{"formula": "PdV₂O₆", "sg": "R3", "xc": "PBE+U", "magnetic moment per atom [μB per atom]": 0.07}
{"formula": "NaLaVO4", "sg": "I4mm", "case": "+3.6% shear strain between [001] and [100]", "xc": "vdW-DF-C09", "magnetic moment per atom [μB per atom]": 0.11}